Calculated properties

crystal, symmetry, case, functional, remark, result, measured
MoNiCu2 intermetallic, "P4mm, tetragonal", -, PBEsol, -, formation energy 0.05 eV per atom, -
Cd2Zn4SeTe5, P1, "neutral Te vacancy (site 5 of 5), 24-atom cell, from the pure elements", HSE06, doubtful: it includes the strain energy of another functional's geometry, formation energy 2.77 eV, -
SrAgBi intermetallic, "P4/nmm, tetragonal", "(0 0 1) face, t_film = 22.5 Å", PBEsol, -, surface energy 0.34 J/m², -
AuAg2Sn4 intermetallic, "C2/m, monoclinic", "(0 0 1) face, t_film = 5.5 Å", PBEsol, doubtful, density of states within about 0.2 eV of the Fermi level 0.420 states/eV per atom, -
SrNiH6 (strontium nickel hydride), "R-3m, rhombohedral", "(11-20) face, t_film = 11.6 Å", HSE06, -, electron affinity 3.31 eV, -
Sc3Hf5N8 (scandium hafnium nitride), "R-3m, rhombohedral", "neutral missing Hf atom (v(Hf)) (site 2 of 3), supercell of 32 atoms", OFR2, -, density of states within about 0.4 eV of the Fermi level 0.203 states/eV per atom, -
CaRh2Al2 intermetallic, "P4/nmm, tetragonal", "(1 0 0) face, t_film = 8.5 Å", PBEsol, -, surface energy 1.56 J/m², -
Rh2PtIn intermetallic, "I4/mmm, tetragonal", -, MS-B86bl, -, density of states within about 0.2 eV of the Fermi level 1.268 states/eV per atom; mean Fermi velocity 2.204 10⁵ m/s, -
YTlSSe, "P6_3mc, hexagonal", "P-on-S substitution (P(S)), on 1 of 8 sublattice sites", r2SCAN, "doubtful: the moment doesn't fit the electron count, so bands are partly filled on this k-mesh", net spin moment of the cell 0.887 μB; largest spin moment on one atom 0.303 μB, -
Ca6SeS5, "C2/m, monoclinic", -, HSE06, -, volume 23.7 Å³ per atom, -
Zr2WTi2C5 (zirconium tungsten titanium carbide), "R3m, rhombohedral", "Ta-on-Zr substitution (Ta(Zr)) (site 1 of 2), on 1 of 8 sublattice sites", OFR2, doubtful: it includes the strain energy of another functional's geometry, substitution energy 0.12 eV, -
W3Se5S, "Cm, monoclinic", -, MACE-MPA-0+D3(BJ) (machine-learned potential), -, bulk modulus 67 GPa, -
LiAuS2 (lithium gold sulfide), "C2/m, monoclinic", "(0 1 0) face, t_film = 12.4 Å", HSE06, -, calculated smallest direct gap 1.144 eV, -
SrNi2F6 (strontium nickel fluoride), "P-31m, trigonal", "Fe-on-Ni substitution (Fe(Ni)), on 1 of 6 sublattice sites", HSE06, -, calculated gap between filled and empty levels 3.598 eV; net spin moment of the cell 14 μB; largest spin moment on one atom 3.632 μB, -
C3NH5Br, -, "I substituting for Br in a sheet, 16.7% I", HSE06, doubtful: the cell isn't fully relaxed, electron affinity 2.59 eV, -
TaMn4Al3 intermetallic, "P4/mmm, tetragonal", "(1 1 0) face, t_film = 4.2 Å", r2SCAN+rVV10, -, work function 4.59 eV, -
Rh2ZnB, P21/m, "neutral Zn vacancy, 32-atom cell, from the pure elements", SOGGA11, doubtful: it includes the strain energy of another functional's geometry, formation energy 1.41 eV, -
Y3CuAl3 intermetallic, "P-1, triclinic", "Ga-on-Al substitution (Ga(Al)) (next to 2 Al), on 1 of 12 sublattice sites", r2SCAN+SOC, doubtful: it includes the strain energy of another functional's geometry, substitution energy -0.66 eV, -
SrCuGa2Al intermetallic, "I-4m2, tetragonal", "(1 0 0) face, t_film = 4.2 Å", MACE-MPA-0 (machine-learned potential), -, surface energy 0.82 J/m², -
ordered In0.75Ga0.25Se0.5S0.5, "Pm, monoclinic", "P-on-S substitution (P(S)) (site 1 of 4), on 1 of 8 sublattice sites", LDA, doubtful: it includes the strain energy of another functional's geometry, substitution energy 1.78 eV, -
2H-SnS2, P-3m1, "Li substituting for Sn, 1 in 9", BEEF-vdW, -, net spin moment of the cell 0.923 μB; largest spin moment on one atom 0.071 μB, -
(1 0 0) ordered Cd0.8Zn0.2S surface, "Imm2, orthorhombic", t_film = 6.1 Å, PBEsol, -, surface energy 0.46 J/m², -
orthorhombic CsPbCl3, "Pnma, orthorhombic", "neutral missing Cl atom (v(Cl)) (site 2 of 2), 40 atoms per supercell, pure elements as reference", HSE06, doubtful: it includes the strain energy of another functional's geometry, formation energy 3.44 eV, -
TaSi2 (tantalum silicide), "P3_212, trigonal", "Pb-on-Ta substitution (Pb(Ta)), on 1 of 9 sublattice sites", optB86b-vdW, doubtful: it includes the strain energy of another functional's geometry, substitution energy 5.97 eV, -
HfO2 (hafnium oxide), "C2/m, monoclinic", "(1 1 0) face, t_film = 8.9 Å", LAK, -, electron affinity 2.43 eV, HfO2 (phase not stated): electron affinity = 2.7 eV
PtNiCu2 intermetallic, "I4/mmm, tetragonal", -, r2SCAN, -, density of states within about 0.4 eV of the Fermi level 1.237 states/eV per atom, -
LiHSe, "Cc, monoclinic", "neutral missing Li atom (v(Li)), supercell of 72 atoms", DD-RSH-CAM, doubtful, net spin moment of the cell 1 μB, -
BiSb3TeS5, "Pm, monoclinic", -, r2SCAN, -, hole mass (harmonic mean over directions) 1.129 m_e, -
TiNi4 intermetallic, "I4/m, tetragonal", "(1 1 0) face, t_film = 15.9 Å", HSE12s, -, work function 4.02 eV, -
BaNiGe, Pnma, -, vdW-DF2, -, density of states within about 0.4 eV of the Fermi level 0.684 states/eV per atom, -
TaMnIrRh, I-4m2, -, PBEsol+DMFT, -, largest lasting moment of a d shell in the paramagnet 3.022 μB; largest instantaneous moment of a d shell 3.324 μB, -
(1 0 0) LaRh2SbAs surface, "P4/nmm, tetragonal", t_film = 4.4 Å, LDA, doubtful: it includes the strain energy of another functional's geometry, surface energy 1.15 J/m², -